Simulation summary

With PBEsol on HSE06 geometries, we obtain for a Ca–Ga defect pair (CaAl–GaAl) in corundum (Al2O3) (charge 0, spin 1/2, about C1 symmetry, nucleus: Al with 6 O at 1.84 to 1.95 Å, 1.95 Å from the atom with the most spin) a quadrupole coupling constant CQ(²⁷Al) of 3.28 MHz and a ∫(ρ↑ − ρ↓) dV over the atom's Voronoi cell of 0.003 electrons.